{"formula": "ScZr3C", "sg": "Pm-3m", "case": "in the ScZr3O lattice", "xc": "r²SCAN", "polarization-averaged intraband plasma energy [eV]": 3.927, "direction-averaged ρλ [10⁻¹⁶ Ω m²]": 11.38}
{"formula": "LaRh3Ga2", "sg": "P6/mmm", "xc": "r²SCAN", "polarization-averaged intraband plasma energy [eV]": 5.360, "ħω_p,ab [eV]": 3.376, "intraband plasma energy for polarisation parallel to the c axis [eV]": 7.962, "direction-averaged ρλ [10⁻¹⁶ Ω m²]": 11.33, "ab-plane ρ × λ [10⁻¹⁶ Ω m²]": 23.99, "ρλ figure of merit for c-axis transport [10⁻¹⁶ Ω m²]": 5.515}